Calculated properties

[hybrid DFT (HSE06)] CaZnSi2O6 clinopyroxene, Fe substitutional on Si (Fe(Si)), site fraction 1/8: theoretical gap between filled and empty levels = 2.249 eV, net spin moment of the cell = 4 μB, largest spin moment on one atom = 3.150 μB
[N12] Sr3TaTi2O9 [P-3m1]: density of states within about 0.4 eV of the Fermi level = 0.216 states/eV per atom
[r²SCAN+rVV10+SOC] Zr5Sb3As [P63/mcm], Sn substitutional on Sb (Sn(Sb)), site fraction 1/12: density of states within about 0.4 eV of the Fermi level = 0.516 states/eV per atom
[DFT (r2SCAN)] Sr2Pt4Ga3Bi [C222], neutral Sr vacancy, 30-atom cell: density of states within about 0.4 eV of the Fermi level = 0.435 states/eV per atom
[AM05+SOC] FeCo2SiGe [Pmma]: net magnetic moment = 0.5 μB per atom
[DFT (PBEsol)] Nb2VGa3F18 [P-1]: formation energy = -2.7 eV per atom
[DFT (r2SCAN)] sodium orthotitanate [P-1], neutral Na monovacancy (V(Na)) (site 3 of 4), 36-atom simulation cell: net spin moment of the cell = 1 μB, largest spin moment on one atom = 0.182 μB
[AM05] Ba4BiSe2 [I41/amd], neutral Bi monovacancy (V(Bi)), 28-atom cell, μ_i = μ_i(pure element) (remark: doubtful: it includes the strain energy of another functional's geometry): formation energy = 4.2 eV
[DFT (r2SCAN)] Ca5Ir3O12 [P-62m], Pb substitutional on Ir (Pb(Ir)), site fraction 1/6: lattice constant a = 9.414 Å, lattice constant c = 3.227 Å, mean distance from the doped site to its 6 nearest neighbours = 2.190 Å, change in volume per atom = 2.114 %
[GAM] Fr2ThI6 [P-3m1]: volume = 53 Å³ per atom
[DFT (LDA)] Ir2CoPt [P4mm]: density of states within about 0.4 eV of the Fermi level = 1.230 states/eV per atom, spin polarisation near the Fermi level = -11.80 %, largest spin moment on one atom = 1.282 μB
[DFT (PBEsol)] D019 MoIr3, Cu substitutional on Ir (Cu(Ir)), site fraction 1/18: density of states within about 0.4 eV of the Fermi level = 0.642 states/eV per atom
[PET-MAD-S 1.6 (machine-learned potential)] Fr4OCl2(100) slab [I4/mmm], film thickness 14.5 Å: surface energy = 0.1 J/m²
[rev-vdW-DF2] Nb4AlC3 MAX phase, Sn substitutional on Al (Sn(Al)), 12.5% Sn substitution: density of states within about 0.4 eV of the Fermi level = 0.320 states/eV per atom
[DFT (r2SCAN)] LiBeN [P21/c], (001) surface, 7.1 Å film: surface energy = 2.6 J/m²
[rev-vdW-DF2] TiGeTe4 [Cmc21], Sb substitutional on Te (Sb(Te)) (site 4 of 4), site fraction 1/24: theoretical gap between filled and empty levels = 0.000 eV
[DFT (r2SCAN)] Y2Pt3PdGe4 [P-4m2], neutral Pt monovacancy (V(Pt)) (4-fold site), 30-atom cell, μ_i = μ_i(pure element): formation energy = 1.9 eV
[DFT (r2SCAN)] WCrCo2 [P4/mmm]: lattice constant a = 3.598 Å, lattice constant c = 3.616 Å
[MACE-MPA-0 (machine-learned potential)] In2GaV3C3Ge3, freestanding sheet: formation energy = 0.3 eV per atom
[optPBE-vdW] strontium telluride(10-10) slab [P63/mmc], film thickness 11.9 Å (remark: doubtful: it includes the strain energy of another functional's geometry): surface energy = 0.6 J/m²
[rVV10] portlandite CaH2O2, neutral H monovacancy (V(H)), 45-atom simulation cell: net spin moment of the cell = 1 μB, largest spin moment on one atom = 0.809 μB
[DFT (LDA)] Ti4VGe3 [I4/mcm], (101) surface, 11.1 Å film: work function = 4.0 eV
[DFT (PBEsol)] Zr4AsN3 [Pm-3m]: transverse speed of sound in a polycrystal = 4.058 km/s, elastic Debye temperature = 557.3 K
[DFT (r2SCAN)] ScNi5Al4(110) slab [P4/mmm], film thickness 6.1 Å: work function = 4.4 eV